SevenNet-0 (machine-learned potential) predicts that Al3Au2IrTi2Hf (space group Amm2, #38) has a lowest optical phonon at the zone centre (negative if imaginary) of 57.87 cm⁻¹.
PET-MAD-S 1.6 (machine-learned potential) gives Zn2Cd3Se4Te (space group Cm, #8) a lowest optical phonon at the zone centre (negative if imaginary) of 38.40 cm⁻¹.
DFT-PBEsol gives Ru2LaSi2N (space group I4/mmm, #139) (+1.5% uniaxial strain parallel to [110]) a lowest optical phonon at the zone centre (negative if imaginary) of 61.11 cm⁻¹.
DFT-PBEsol gives GaRhS (space group Pmn21, #31) (+2% uniaxial strain parallel to [010]) a lowest optical phonon at the zone centre (negative if imaginary) of 82.20 cm⁻¹.